A defect pair of Ti on the Si site and the Si vacancy in 4H-SiC (P63mc) (4H polytype, charge -3, spin 1/2, on the hexagonal site of Si and the quasi-cubic site of Si, about C1 symmetry, nucleus: C with 3 Si at 1.83 Å, with the most spin) was studied in hybrid DFT (HSE06), where its ¹³C Fermi contact term a equals 126 MHz, its ¹³C anisotropic hyperfine parameter b (A∥ = a + 2b) equals 60.8 MHz, its net unpaired spin inside the atomic Voronoi polyhedron equals 0.695 electrons, its PAW-sphere s spin population of the atom equals 0.029 electrons and its site-projected net spin of p character (PAW sphere) equals 0.346 electrons.
Within HSE06 (relaxed in HSE06), V_O in amorphous In-Ga-Zn-O (In:Ga:Zn = 4:2:3 at. ratio) (remark: a learned potential made the glass; not checked against measurements) is found to have an inter-sample standard deviation of the long-range activation barrier for migration from the deepest site, charge state +2 of 0.19 eV.
Within PBEsol on r2SCAN+rVV10 geometries, free-standing SnO2(110) (α-PbO2-type parent phase, Pbcn, No. 60, thickness of 5 cation layers) (Miller indices referred to a 4.7 × 5.7 × 5.2 Å cell, clean surface) (remark: not checked against measurements) is found to have a surface energy (mean of both faces) of 1.35 J/m², a ΔE vs. bulk rutile (P42/mnm) of 369.6 meV per cation, a bulk energy of the corresponding polymorph with respect to rutile (P42/mnm) of 42.4 meV per cation and a magnitude of the vacuum-level step across the film of 0.00 eV.
an added lanthanum atom in sp²-hybridized amorphous BN (in charge state +1, mean value across supercells) was studied in r2SCAN+rVV10 on r2SCAN geometries (remark: not checked against measurements; the glass is a bond-switching model; charge or spin leaves the guest in some cells; a lower path may be missing), where its activation barrier for moving 10 Å from the ground-state site equals 3.98 eV.
Within hybrid DFT (HSE06), Mn on the Hf site in monoclinic HfZrO4 (Pc) (spin-polarized, total moment 4 μB at charge state -1 and 5 μB at charge state -2) (remark: the host also self-traps holes; from an extrapolated curve; such barriers missed their lab check, and real ones can be far lower) is found to have an E_b,p (classical, CC diagram, q = -2 before capture) of 0.45 eV.
Within DFT (r2SCAN), wurtzite ZnO with Mg on 50% of the cation sites ((0001) film at -3% biaxial strain, one quasi-random Zn24Mg24O48 cell) (remark: not checked against measurements) is found to have a squared thickness-mode coupling factor k_t² of 6.3 %.
TiO2 (rutile) ((101) film strained 25% of the way to the lattice of SnO2, space group P1, the ideal rutile cell's axes) was studied in DFT (PBEsol) (remark: the same calculation in PBEsol on the r2SCAN+rVV10 structure missed its lab check; its symmetry isn't settled), where its optical relative permittivity parallel to a equals 7.02, its ε_∞ along b equals 7.02 and its high-frequency relative permittivity parallel to the c axis equals 8.69.
Within r2SCAN ΔSCF on r2SCAN+rVV10 geometries, a C atom (bonded to H, 2 C and Ru; one of 6 alike) of intact adsorbed RuCp2 on bare Ru(0001) (coverage 0.99 per nm²) (remark: not checked against measurements; partly dissociated, with a bond stretched by over 18%; at best metastable, as a reacted form is lower) is found to have a vacuum-referenced C 1s binding-energy shift (work function of the adsorbate-free surface added) vs. C bonded to H, 2 C and Ru in gas-phase bis(cyclopentadienyl)ruthenium of -0.40 eV, an initial-state part of the C 1s shift (relative to C bonded to H, 2 C and Ru in gaseous RuCp2, after adding the adsorbate-free surface's work function) of 1.97 eV and a final-state (screening) part of the C 1s shift (relative to C bonded to H, 2 C and Ru in gaseous RuCp2, after adding the adsorbate-free surface's work function) of -2.37 eV.
Within ωB97X-D3(BJ), gaseous GaF3(C2H4)⁺ (doublet, in loosely held pieces, cation of: (ethylene)trifluorogallium) is found to have a stockholder (Hirshfeld) charge on Ga of 0.91 e, a min. signed Hirshfeld charge on one F atom of -0.23 e, a most positive stockholder (Hirshfeld) charge of any F atom of -0.21 e, a Hirshfeld spin population on the Ga atom of 0.01, a lowest spin population on an individual fluorine atom from Hirshfeld analysis of 0.00 and a maximum Hirshfeld net spin (α − β) at any one fluorine centre of 0.06.
Within r2SCAN+rVV10, the etch step SF4(g) → F (on 1 Mg) + SF3 (on 2 Mg and 1 O) (SF4 breaking its S-F bond) on clean MgO(100) surface (periodic slab with a lateral area of 1.41 nm²) (remark: the saddle covers only a later part of the step; charges from the smooth valence density) is found to have a QTAIM charge of the reacting Mg atom in the transition state of 1.68 e, a QTAIM charge of the reacting O atom in the transition state of -1.37 e, a QTAIM charge of the reacting S atom in the transition state of 2.33 e and a QTAIM charge of the reacting F atom in the transition state of -0.83 e.
Within HSE06 ΔSCF on r2SCAN+rVV10 geometries, a Cl atom (bonded to Zr; one of 4 alike) of intact adsorbed ZrCl4 on (0001) surface of α-quartz (SiO2) with 9.7 geminal silanol groups per nm² (coverage = 0.70/nm2) (remark: not checked against measurements) is found to have a Cl 2p3/2 binding energy minus that of Cl bonded to Zr in gaseous ZrCl4 of -1.83 eV.
Within DFT-LDA, Hf0.5Zr0.5O2:Ge (Pca2₁, Ge on 6.25% of cation sites) (film orientation (001), +1% biaxial strain, single quasi-random Hf15Zr15Ge2O64 supercell, lowest unconstrained path located for switching 32 formula units) (remark: not checked against measurements; the path passes a structure below both polar states) is found to have a ferroelectric switching barrier of 14.3 meV per formula unit.
polar orthorhombic (Pca21) Hf0.5Zr0.5O2 with Ti on 6.25% of the cation sites ((111) film at +1% biaxial strain, one quasi-random Hf15Zr15Ti2O64 cell) was studied in DFT (r2SCAN) (remark: not checked against measurements), where its calculated bandgap energy (counting any defect levels) equals 3.42 eV.
An O atom (bonded to 4 In; 2.99 Å from the defect) at interstitial H (charge -1; as H on metal; nearest metals In at 1.8 Å, In at 2.1 Å, In at 2.8 Å, In at 2.8 Å and In at 2.8 Å) in amorphous In-Ga-Zn oxide (In:Ga:Zn = 10:1:1) was studied in LAK on r2SCAN geometries (remark: such values missed their lab check; a learned potential made the glass; usually not the lowest form at this charge), where its ¹⁷O C_Q equals -2.11 MHz.
an isolated pair of neutral Sr and Ag atoms (lowest electronic state found, relative to the separate atoms) was studied in scalar-relativistic Hartree-Fock (remark: not checked against measurements), where its interaction energy ΔE_int at 0.3 Å equals 10638.3 eV, its interaction energy ΔE_int at 0.35 Å equals 7253.5 eV, its interaction energy ΔE_int at 0.4 Å equals 5131.4 eV, its interaction energy ΔE_int at 0.45 Å equals 3607.8 eV, its interaction energy ΔE_int at 0.5 Å equals 2613.3 eV and its interaction energy ΔE_int at 0.6 Å equals 1487.1 eV.
The reaction Si-O + H2O → Si-OH + H-O of one molecule with one Si-O bond in ZrSiO4 in non-crystalline form (for cleavage of one 1.62 Å bond chosen for its low final-state energy, with attack on Si bound to 4 O and the leaving O bridging 1 Si and 2 Zr at 90° and 171° to the cleaved bond) was studied in rev-vdW-DF2 on r2SCAN+rVV10 geometries (remark: the same calculation in r2SCAN+rVV10 missed its lab check on reaction energies; a learned potential made the glass; other bonds change too; the search is unsure in glasses with a metal; the attacked bond doesn't fully break), where its ΔE_r with respect to the isolated gas molecule and the empty glass host (exothermic if < 0) equals -0.82 eV.